MgCdZn2O4 in R3m, +0.75% biaxial strain in the (0001) plane
functional: DFT-PBE
V/N: 14 Å^3/atom